Hf3Ti2N5 (I4/mmm), (110) surface, 8.8 Å film
functional: r2SCAN
workfunction: 2.07 eV

La1 Ru1 Sn1(001) (C2/m), 19.9 Å thick film
functional: r2SCAN
workfunction: 2.78 eV

Hg3STe2 (Imm2), (010) surface, 20.1 Å film
functional: PBEsol
workfunction: 4.90 eV

Ni3 Ti2(001) (Cmcm), 6.4 Å thick film
functional: HSE06
workfunction: 4.10 eV